Simulation summary

Formula, System, Functional, Remark, Impurity segregation energy with respect to the substitutional position in bulk Ru (negative = attractive) [eV]
Si at the (21-31) twin interface of hcp Ru, "substituting for Ru 1.7 Å from the boundary plane, one solute atom per 0.93 nm²", DFT-r2SCAN, this method missed its lab check, -0.88